Simulation summary

crystal & space group & system & theory & remark & result & experiment \\
\hline
BiMgRb & No. 129 & - & DFT (PBEsol) & - & electron effective mass m* 0.06 m_0 & - \\
MoW2S6 & No. 8 & nanosheet, 1-layer-thick film & rev-vdW-DF2 & - & electron affinity 4.2 eV & - \\
Sn2HfS2Se4 & No. 12 & nanosheet, 1-layer-thick film & rev-vdW-DF2 & doubtful: it includes the strain energy of another functional's geometry & formation enthalpy -0.6 eV/atom & - \\
Y2MgCa & No. 123 & (110)-oriented surface, 7.9 Å thin film & r2SCAN meta-GGA & - & average nearest-neighbor distance ⟨d_NN⟩ 3.326 Å; film thickness t from the outermost nuclear positions 5.556 Å; shortest interatomic distance 3.106 Å & - \\
LiSbO3 & R-3c & (11-20) surface, 7.8 Å film & HISS & - & electron affinity 5.6 eV & - \\
GaAl2Zr6N3 & No. 12 & - & PET-OMat-S (machine-learned potential) & - & transverse elastic wave velocity in the polycrystal 3.217 km s⁻¹; Debye temperature derived from elastic moduli 419.5 K & - \\
SrAgAuSnS4 & C2 & - & r2SCAN meta-GGA & - & density ρ 5.307 g/cm^3; average nearest-neighbor distance ⟨d_NN⟩ 2.464 Å; unit cell dimension a 9.724 Å; lattice parameter b 7.758 Å; c-axis lattice parameter 6.791 Å; angle between the a and c axes of the conventional cell 128.6 deg & - \\
Zn2CaBa3N2Sb2 & No. 6 & - & r2SCAN meta-GGA & - & formation enthalpy -0.9 eV/atom & - \\
Ti5Se4 & I4/m & (101) surface, 9.7 Å film & r2SCAN+D3(BJ)-ATM & - & WF 3.5 eV & - \\
Y5AuTe4 & I4/m & (001) surface, 6.1 Å film & PET-OMAD-S (machine-learned potential) & - & γ_surf 0.5 J/m2 & - \\
Sn2InY2 & No. 127 & (100)-oriented surface, 3.9 Å thin film & DFT-LDA & doubtful & electronic density of states near the Fermi level (within about 0.2 eV) 0.956 states/eV per atom & - \\
GaHg2CuSe4 & No. 82 & point defect Sn_{Ga}, 1 out of 5 & rMS-RPBEl & doubtful: it includes the strain energy of another functional's geometry & ΔE_sub 1.1 eV & - \\
PdTa3 & No. 65 & (010)-oriented surface, 11.0 Å thin film & DFT (PBEsol) & - & theoretical energy gap 0.0 eV & - \\
CeSF (cerium fluorosulfide) & No. 129 & (001)-oriented surface, 13.8 Å thin film & PBEsol+SOC & - & WF 4.5 eV & - \\
HgGeSe & No. 11 & - & r2SCAN meta-GGA & doubtful: it relaxed to a cell whose proportions differ from the given one's by over 8% & theoretical energy gap 0.0 eV & - \\
ZnIn8 & - & (100) film, about 10 Å thick ({110} on the underlying cubic axes), with Mg for the outermost In & DFT (PBEsol) & - & WF 3.7 eV & - \\
TiMo3S7Se & Pm & As substituting for S (site 6 of 7), 1 in 28 & DFT-LDA & - & electronic density of states near the Fermi level (within about 0.4 eV) 0.332 states/eV per atom & - \\
Cu2Pt & No. 164 & (10-10)-oriented surface, 11.6 Å thin film & EAM (force field) & - & γ_surf 2.3 J/m2 & - \\
V2Sc2GeSi & No. 99 & point defect As_{Ge}, 1 out of 4 & r2SCAN+D3(BJ)-ATM & - & ΔE_sub -1.1 eV & - \\
YSi3 & No. 139 & - & PBEsol+SOC & - & electronic density of states near the Fermi level (within about 0.4 eV) 0.368 states/eV per atom & - \\
InAs & P42/mnm & (001) surface, 10.8 Å film & HSE06 hybrid DFT & - & theoretical energy gap 0.9 eV & bulk InAs (zincblende, F-43m): band gap 0.35 eV (300 K) \\
GaIn2P3 & No. 4 & point defect P_{i}×, supercell size: 24 atoms & r2SCAN meta-GGA & - & theoretical electronic gap between occupied and empty levels 0.000 eV & - \\
GaNbTa2N & No. 36 & - & PET-OMat-S (machine-learned potential) & - & formation enthalpy -0.7 eV/atom & - \\
Mo3S5Se & No. 156 & point defect Mo_{S}× (site 3 of 5), supercell size: 36 atoms & DD-RSH-CAM & - & theoretical largest energy gap near the Fermi level 0.437 eV; theoretical electronic gap between occupied and empty levels 0.437 eV; total spin moment per cell 2 Bohr magnetons; largest atomic spin magnetic moment 2.263 Bohr magnetons & - \\